Q: What does r2SCAN with semicore states give for an O atom (bonded to 1 Ga and 3 Zn at 1.83 to 2.07 Å) in amorphous Ga-Zn oxide (Ga:Zn = 1:2) (defect-free, quenched sample 1) (remark: such values missed their lab check; a learned potential made the glass)?
A: The NQCC C_Q for ¹⁷O is 1.55 MHz.

Task: estimate the transition-state theory on r2SCAN+rVV10 result for RuO4 adsorbed on a full inhibitor layer of bis(dimethylamino)dimethylsilane (bound by SiMe2(NMe2)2 + H* → SiC4H12N* + C2H7N; 0.7 per nm²) on methyl-terminated amorphous SiO$_2$ with residual OH (2.8 Si-CH$_3$ and 1.4 OH per nm²), a model of SiOCH (1.45 nm² cell, gas at 10 Pa) (remark: not checked against measurements; one patch of a glass that a learned potential made; the slab may have a lower form; with estimated vibrations).
Answer: log₁₀ of the equilibrium fractional surface coverage of the undissociated molecule at 250 °C, reactions excluded -6.8